Calculations on the recoil ejection of H from the surface of amino-functionalized m-HfO2(001) with bridging NH2 at 3.8 per nm² and bridging OH at 3.8 per nm² (H atom 1.39 Å below the topmost atom, with 1 H-O bond to the surface, 6.002 eV recoil along the outward surface normal, 1.06 nm² cell, 0 K, single trajectory) with r2SCAN molecular dynamics yield an elevation of H relative to its starting height at an elapsed time of 40.21 fs of 3.51 Å.